Simulation summary

## gadolinium palladium silicide GdPd2Si2 (space group Fmmm, No. 69)
GGA-PBEsol results
bulk modulus: 141 GPa

## magnesium cadmium sulfide Mg3CdS4 (space group P-43m, No. 215)
PBEsol+D3(BJ) results
bulk modulus: 60 GPa

## Ag3Cd2CuGe2S2Te6 (space group P1, No. 1)
MACE-MPA-0 (machine-learned potential) results
bulk modulus: 38 GPa

## MgZrNi2Bi2 intermetallic (space group I-42d, No. 122)
PET-OMat-S (machine-learned potential) results
bulk modulus: 89 GPa

## SrMgZn2 intermetallic (space group R-3m, No. 166)
MACE-MPA-0 (machine-learned potential) results
bulk modulus: 31 GPa

## manganese aluminum oxide Mn2AlO6 (space group P-31m, No. 162)
MACE-MPA-0 (machine-learned potential) results
bulk modulus: 161 GPa

## barium tantalum oxide BaTa2O6 (space group C2/m, No. 12)
GGA-PBEsol results
bulk modulus: 93 GPa

## Pb6S8SeSn6Te3 (space group Cm, No. 8)
PET-OMAD-S (machine-learned potential) results
bulk modulus: 50 GPa